DFT results

harmonic phonons (r2SCAN+U, with PBE+U's Born charges) predicts that UPaCs₂O₆ in Fm-3m, cubic has a lowest q = 0 optical phonon wavenumber at the r2SCAN+U level (negative for an unstable mode) of 41 cm-1, a max. phonon frequency at q = 0 (r2SCAN+U, without NAC) of 745 cm-1, a min ωph(q) over cell-doubling q (r2SCAN+U, < 0 if imaginary) of 80 cm-1, an imaginary soft-mode frequency from r2SCAN with a Hubbard U correction (most negative value, 0 if none) of 0 cm-1, a maximum phonon frequency (r2SCAN+U) of 745 cm-1 and a ⟨ωph⟩ (r2SCAN+U) of 233 cm-1.
r²SCAN gives Zn₃CuNi₄ in P4/mmm, tetragonal a total magnetic moment per atom of 0.0 Bohr magnetons per atom.
a learned potential, on a structure that the potential relaxed and DFT didn't gives FeCo₂BiO₆ in C2/m, monoclinic a MLIP-relaxed volume (no DFT relaxation) of 11.70 Å³ per atom, a MLIP formation energy (MLIP-relaxed structure, no DFT relaxation) of -1.301 eV atom⁻¹ and a ΔE_MLIP vs. competing phases (MLIP-relaxed, not DFT-relaxed) of 95 meV/atom.
r2SCAN+U+rVV10 gives V₂HgI₄ in Fd-3m, cubic an enthalpy of formation of -0.4 eV atom⁻¹.
Measurements on FeBaF4 (Cmc21) find a density of 4.74 g/cm³. r2SCAN+U predicts that FeBaF₄ in Cmc2₁, orthorhombic has a mass per unit volume of 4.89 g/cc and a formation energy ΔEcp relative to the most competing phases of -9 meV/atom.
rev-vdW-DF2 gives Sc₂SbAsO₆ in R3, rhombohedral an enthalpy of formation of -2.5 eV atom⁻¹.
GGA-PBE gives CrAsS₈ in P1, triclinic a maximum atomic magnetic moment μ_max of 2.17 Bohr magnetons, a magnetization of 0.00 T and a lowest energy among non-FM spin configurations, referenced to FM of -19 meV per magnetic atom.
r²SCAN predicts that Pd₁₂Te₅ in I4/m, tetragonal has a modulus of rigidity (G) of 14 GPa and a modulus of elasticity in tension of 41 GPa.